r²SCAN predicts that Pb6O(BO3)3F (Pbcm) has an ε_∞ of 4.21, a frequency of the lowest Γ-point optical mode of 19 cm^-1 and a highest phonon frequency at Γ with the non-analytical term correction of 1373 cm^-1.
DD-r2SCANH with spin-orbit coupling predicts that Br2F2NaSb (No. 35) has a calculated bandgap of 4.34 eV.